Calculated properties

Crystal & Symmetry & Case & Theory & Remark & Result \\
\hline
PtHfSSe$_{3}$ & Cm, No. 8 & 2D form, 2 ML & PBEsol & - & hole mass (harmonic mean over directions) 0.393 m_e \\
BaSr7Zn4S12 & Pm & - & PBE & - & hole mass (harmonic mean over directions) 0.714 m_e; energy of mixing from Sr2ZnS3 and Ba2ZnS3 in the Pnma structure 1.073 meV/atom \\
ordered RbMgBr$_{1.5}$I$_{1.5}$ & P$\bar{6}$m2, No. 187 & - & PBEsol & - & hole mass (harmonic mean over directions) 0.931 m_e; elastic constant C11 23.68 GPa; elastic constant C12 9.00 GPa; elastic constant C13 4.57 GPa; elastic constant C33 33.49 GPa; elastic constant C44 -2.92 GPa \\
GeC$_{2}$O$_{6}$ & C222, No. 21 & - & PBE & doubtful & hole mass (harmonic mean over directions) 2.372 m_e \\